Task: estimate the r²SCAN result for the Rb-Hg compound RbHg (space group P6_3/mmc).
Answer: density 5.07 g/cc, formation energy with respect to competing phases 47 meV atom⁻¹, cohesion energy 0.81 eV per atom and Fermi-level density of states 0.60 per eV per atom

Q: What does r2SCAN+rVV10 give for MnGeTe3 (space group R-3)?
A: The density is 5.97 g/cc, the formation energy with respect to competing phases is 7 meV atom⁻¹, the cohesion energy is 3.27 eV per atom and the Fermi-level density of states is 0.36 per eV per atom.

Task: estimate the r2SCAN+rVV10 result for Cs2CrCl4 (space group Cmce) (remark: the magnetic order is undecided).
Answer: magnetic moment 0.6 μ_B/atom

Q: What does r²SCAN give for Sc(OH)2Br (space group C2/m)?
A: The calculated direct band gap is 4.65 eV.

Q: What does r2SCAN+U give for YMn2AsF4 (space group Pmm2)?
A: The volume is 18 Å^3/atom.

Task: estimate the r²SCAN result for barium strontium tantalum oxide (BaSrTa2O6) (space group P4/mmm).
Answer: magnetic moment 0.0 μ_B/atom

Task: estimate the a fit to the RPA's screening (on r2SCAN's bands) result for YBS3 (space group Pna2_1).
Answer: screening wave vector 1.32 Å⁻¹

Q: What does r²SCAN give for the Lu-Y-Fe-Al compound LuY2Fe3Al3 (space group R-3m)?
A: The density is 6.12 g/cc, the formation energy with respect to competing phases is 45 meV atom⁻¹, the cohesion energy is 4.44 eV per atom and the Fermi-level density of states is 0.54 per eV per atom.

Task: estimate the GGA-PBE result for half-Heusler MgCuBi (space group F-43m).
Answer: volume 22 Å^3/atom

Q: What does r²SCAN give for chromium molybdenum telluride (Cr2MoTe6) (space group P3m1)?
A: The volume is 28 Å^3/atom.

Task: estimate the GGA-PBE result for LiLuO2 (space group R-3m).
Answer: volume 12 Å^3/atom

Q: What does r²SCAN give for manganese gallium arsenide (MnGa2As3) (space group Imm2)?
A: The maximum local moment m_max is 3.89 Bohr magnetons, the μ_0M_s is 0.34 T, the magnitude of the spin polarization at the Fermi level is 100 % and the energy by which FM order is favored over the best competing order is 56 meV per magnetic atom.

Q: What does r²SCAN give for titanium iron silicide (TiFe5Si4) (space group I4/mmm)?
A: The magnetic moment is 0.0 μ_B/atom.

Task: estimate the r²SCAN result for platinum germanide (Pt3Ge) (space group P4/mbm).
Answer: formation energy -0.3 eV per atom

Task: estimate the HSE result for BaSrP2Se6 (space group P2_1).
Answer: calculated band-gap energy 3.2 eV

Task: estimate the r²SCAN result for Be6B2O9 (space group P1).
Answer: volume 7 Å^3/atom

Task: estimate the GGA-PBE result for DyRh2In (space group Fm-3m).
Answer: density 10.96 g/cc, formation energy with respect to competing phases -79 meV atom⁻¹ and Fermi-level density of states 0.33 per eV per atom

Task: estimate the r2SCAN+U result for cesium tantalum vanadium oxide (Cs2Ta2VO8) (space group P4bm).
Answer: formation energy -2.7 eV per atom

Task: estimate the r²SCAN result for Ce2CrMoO6 (space group P21/c).
Answer: formation energy -2.9 eV per atom

Q: What does r²SCAN give for perovskite BaZrS3 (space group Pnma)?
A: The compression modulus is 76 GPa.

Task: estimate the r²SCAN result for radium lead molybdenum oxide (Ra2PbMoO6) (space group I4/m).
Answer: magnetic moment 0.0 μ_B/atom

Task: estimate the r2SCAN+rVV10 result for Li2MnCl4 (space group Imma).
Answer: maximum local moment m_max 4.42 Bohr magnetons, μ_0M_s 0.00 T and energy by which FM order is favored over the best competing order -4 meV per magnetic atom

Q: What does G0W0@r2SCAN, before the exciton give for SrCaSiO4 (space group P2_1/c)?
A: The calculated G0W0 band gap without excitonic effects is 7.57 eV.

Q: What does r2SCAN+rVV10 give for CsNiI3 (space group P63/mmc)?
A: The density is 5.20 g/cc, the formation energy with respect to competing phases is 3 meV atom⁻¹ and the cohesion energy is 2.93 eV per atom.

Q: What does r2SCAN+D4 give for BiXeF7 (space group P21/m)?
A: The volume is 20 Å^3/atom.

Q: What does r²SCAN give for strontium calcium magnesium silicide (SrCaMg2Si2) (space group P4/nmm)?
A: The magnetic moment is 0.0 μ_B/atom.

Task: estimate the r²SCAN result for the Ti-Pt compound TiPt2 (space group Immm).
Answer: magnetic moment 0.0 μ_B/atom

Task: estimate the GGA-PBE result for cesium sodium tin selenide (Cs2Na2SnSe4) (space group Ibam).
Answer: density 3.74 g/cc, formation energy with respect to competing phases -23 meV atom⁻¹ and cohesion energy 2.93 eV per atom

Task: estimate the r2SCAN+rVV10 result for NbOI2 (space group C2).
Answer: shear modulus 20 GPa and elastic modulus 50 GPa

Task: estimate the r2SCAN+U+rVV10 result for Cs3CoO3I (space group P-1).
Answer: density 4.67 g/cc

Q: What does r2SCAN+U give for potassium manganese fluoride (KMnF4) (space group Cmc2_1)?
A: The formation energy is -2.9 eV per atom.

Q: What does r²SCAN give for (H3O)Na2(HSO4)(SO4)·H2O (space group P1)?
A: The density is 2.01 g/cc, the formation energy with respect to competing phases is 22 meV atom⁻¹ and the cohesion energy is 3.95 eV per atom.
In the lab, NaHSO4(H2O) (monoclinic, Cc) shows a density of 2.103 g/cm³ (286.65 K).